DFT results

OsPdSb₆ (osmium palladium antimonide) (space group #201), elements: Os and Pd
functional: r2SCAN meta-GGA
lowest Os–Pd antisite pair formation energy: 0.32 eV